First-principles data

| crystal | symmetry | system | method | remark | calculated E_gap [eV] | observed |
|---|---|---|---|---|---|---|
| T2-Al2C2Mg | - | - | evGW0 | - | 2.8 | - |
| orthorhombic PPdS | Pbcn | - | DD-RSH-CAM with spin-orbit coupling | - | 1.9 | optical gap 1.38 eV (single crystal, 298 K, optical transmission) |
| orthorhombic Al4Ca2NaNd5O16 | Pmm2 | - | GW (G₀W₀@r2SCAN) | 4f levels left out | 4.9 | - |
| rhombohedral CaGe2HfSe6 | R3 | - | HSE06+D3 | - | 2.0 | - |
| Zr3SbO8 | P1 | - | G0W0 with spin-orbit coupling | - | 3.6 | - |
| rhombohedral C2Pb2TiZr2 | R-3m | - | DFT (r2SCAN) | - | 0.0 | - |
| hexagonal HgTe2Ti | P63/mmc | - | DFT (r2SCAN) | - | 0.0 | - |
| tetragonal Al2InNaSe4 | I422 | - | hybrid DFT (HSE06) | - | 2.2 | - |
| SeO2 | Pna21 | - | G0W0 with spin-orbit coupling | - | 4.9 | - |
| triclinic GdIn13Se20Te | P1 | - | hybrid DFT (HSE06) | - | 1.3 | - |
| tetragonal GaO4V | P42/nmc | - | hybrid DFT (HSE06) | - | 4.2 | - |
| tetragonal ordered Hg0.25Zn2.75GaS4Cl | P-4 | - | r2SCAN+rVV10 | - | 2.0 | - |
| rhombohedral F24In3Li2NaRh4 | R-3 | - | hybrid DFT (HSE06) | - | 3.8 | - |
| 1T-HfSe2 | P-3m1 | start: r²SCAN | GW (G₀W₀@r2SCAN) | - | 1.6 | band gap 1.1 eV |
| monoclinic O8PbSrV2 | C2/c | - | r2SCAN+U | - | 2.7 | - |
| trigonal BeN2Sn | P3m1 | - | hybrid DFT (HSE06) | - | 3.7 | - |